First-principles data

* DyRe<sub>4</sub>Al<sub>8</sub> (I4/mmm): DFT-r2SCAN calculated density 9.02 g/cc, decomposition energy (negative if stable) 206 meV per atom, total DOS at the Fermi energy 0.78 per eV per atom
* C49 zirconium disilicide: DFT-r2SCAN calculated density 4.87 g/cc, decomposition energy (negative if stable) -4 meV per atom, cohesive energy of the solid 5.67 eV atom⁻¹, total DOS at the Fermi energy 0.21 per eV per atom; vs experimental value: density 4880 kg/m³, or 4.88 g/cm³ (orthorhombic)
* AgSbSe<sub>2</sub> (silver antimony selenide) (P4/mmm): r²SCAN+rVV10 calculated density 6.93 g/cc, decomposition energy (negative if stable) 73 meV per atom, cohesive energy of the solid 2.98 eV atom⁻¹, total DOS at the Fermi energy 0.19 per eV per atom; vs experimental value: AgSbSe2 (halite, Fm-3m): density 6.6 g/cm³
* corundum (alumina): DFT-r2SCAN calculated density 3.99 g/cc, cohesive energy of the solid 6.45 eV atom⁻¹; vs experimental value: density 3.98 g/cm³ (ceramic, sintered), cohesive energy 6.342 eV per atom (hexagonal, 0 K)
* inverse Heusler Fe<sub>2</sub>CoGe: DFT-r2SCAN calculated density 8.77 g/cc, decomposition energy (negative if stable) 48 meV per atom, cohesive energy of the solid 4.57 eV atom⁻¹, total DOS at the Fermi energy 0.68 per eV per atom
* Sc4ZrN5 (Immm): DFT-r2SCAN calculated density 4.93 g/cc, decomposition energy (negative if stable) 4 meV per atom, cohesive energy of the solid 6.74 eV atom⁻¹, total DOS at the Fermi energy 0.14 per eV per atom
* In<sub>16</sub>N<sub>15</sub> (I-43m), nonmagnetic calculation: DFT-r2SCAN calculated density 6.82 g/cc, cohesive energy of the solid 3.59 eV atom⁻¹, total DOS at the Fermi energy 0.116 per eV per atom
* AgAl3P2S2 (Pmc21): DFT-r2SCAN calculated density 3.12 g/cc, decomposition energy (negative if stable) 19 meV per atom, cohesive energy of the solid 4.10 eV atom⁻¹
* TmIr (Pm-3m): DFT-r2SCAN calculated density 15.87 g/cc, decomposition energy (negative if stable) -42 meV per atom, total DOS at the Fermi energy 0.25 per eV per atom
* CaCd11Zn11BeO24 (P1): B3LYP calculated density 5.85 g/cc, decomposition energy (negative if stable) 61 meV per atom
* InHf<sub>3</sub>Se<sub>6</sub> (P-31m): r²SCAN+rVV10 calculated density 6.53 g/cc, decomposition energy (negative if stable) 58 meV per atom, cohesive energy of the solid 5.23 eV atom⁻¹, total DOS at the Fermi energy 0.30 per eV per atom
* HfTiN<sub>2</sub> (P6<sub>3</sub>/mmc): DFT-r2SCAN calculated density 10.04 g/cc, decomposition energy (negative if stable) 54 meV per atom, cohesive energy of the solid 7.06 eV atom⁻¹, total DOS at the Fermi energy 0.26 per eV per atom
* Sr2GeNbO6 (Fm-3m), no spin: DFT-r2SCAN calculated density 6.01 g/cc, cohesive energy of the solid 5.81 eV atom⁻¹, total DOS at the Fermi energy 0.597 per eV per atom
* La<sub>2</sub>Pd<sub>3</sub>Ge<sub>5</sub> (Ibam): DFT-r2SCAN calculated density 8.15 g/cc, decomposition energy (negative if stable) -24 meV per atom, cohesive energy of the solid 4.78 eV atom⁻¹, total DOS at the Fermi energy 0.36 per eV per atom
* Zn2Mo3O8 (P63mc): r²SCAN+rVV10 calculated density 6.42 g/cc, decomposition energy (negative if stable) -33 meV per atom, cohesive energy of the solid 5.44 eV atom⁻¹
* NaNi<sub>9</sub>Al<sub>10</sub> (P3m1), nonmagnetic calculation: DFT-r2SCAN calculated density 5.14 g/cc, cohesive energy of the solid 4.49 eV atom⁻¹, total DOS at the Fermi energy 0.429 per eV per atom
* TmRu<sub>2</sub>Si<sub>2</sub> (I4/mmm): DFT-r2SCAN calculated density 8.76 g/cc, decomposition energy (negative if stable) -145 meV per atom, total DOS at the Fermi energy 0.43 per eV per atom
* ilmenite-type NaNbO3 (R-3): DFT-r2SCAN calculated density 4.25 g/cc, cohesive energy of the solid 5.95 eV atom⁻¹; vs experimental value: NaNbO3 (lueshite, Pbcm): density 4.44 g/cm³
* LiMg<sub>2</sub>Ni<sub>3</sub>Al<sub>2</sub> (P4/mmm): DFT-r2SCAN calculated density 4.13 g/cc, cohesive energy of the solid 3.65 eV atom⁻¹, total DOS at the Fermi energy 0.467 per eV per atom
* Zn<sub>32</sub>S<sub>31</sub> (P-43m): DFT-r2SCAN calculated density 4.17 g/cc, decomposition energy (negative if stable) 33 meV per atom, cohesive energy of the solid 3.13 eV atom⁻¹
* Ba<sub>3</sub>HfO<sub>5</sub> (I4/mcm): DFT-r2SCAN calculated density 6.65 g/cc, decomposition energy (negative if stable) 144 meV per atom, cohesive energy of the solid 6.09 eV atom⁻¹
* InMo<sub>3</sub>O<sub>6</sub> (P-1): DFT-r2SCAN calculated density 5.76 g/cc, decomposition energy (negative if stable) 110 meV per atom, cohesive energy of the solid 5.42 eV atom⁻¹, total DOS at the Fermi energy 0.18 per eV per atom
* Pd<sub>6</sub>AuHg (C2/m): DFT-r2SCAN calculated density 13.59 g/cc, decomposition energy (negative if stable) -5 meV per atom, cohesive energy of the solid 3.68 eV atom⁻¹, total DOS at the Fermi energy 0.99 per eV per atom
* Ag<sub>2</sub>W<sub>2</sub>O<sub>7</sub> (silver ditungstate) (Fd-3m): r²SCAN+U calculated density 8.40 g/cc, decomposition energy (negative if stable) 151 meV per atom, total DOS at the Fermi energy 0.08 per eV per atom